{"compound": "bare W(110)", "system": "reaction MoF6 → MoF5* + F* at a full inhibitor layer of ethanol (bound by EtOH → C2H5O* + ½ H2; 6.7 per nm²), less one molecule per cell,, 1.48 nm² cell", "method": "r2SCAN+rVV10", "remark": "not checked against measurements; from a constrained structure, not a true saddle; the inhibitors move aside, over an unknown barrier; the reference layer relaxed to a lower form; the top may be a constrained point on the way into the layer", "ETS relative to the separated reactants [eV]": -1.25, "shift of the transition-state energy by the inhibitor, inhibited less uninhibited surface, each at its best site [eV]": 2.00}
{"compound": "amorphous HfO2 surface with an OH density of 6.7 nm⁻²", "system": "reaction HfCl4 → HfCl3* + Cl* at a full inhibitor layer of methanethiol (bound by MeSH + OH* → CH3S* + H2O; 3.3 per nm²), 1.19 nm² periodic slab model", "method": "r2SCAN+rVV10", "remark": "not checked against measurements; from a constrained structure, not a true saddle; one patch of a glass that a learned potential made; the constraint may raise the top", "ETS relative to the separated reactants [eV]": -0.80, "activation barrier from the adsorbed state [eV]": 0.76, "shift of the transition-state energy by the inhibitor, inhibited less uninhibited surface, each at its best site [eV]": 1.47}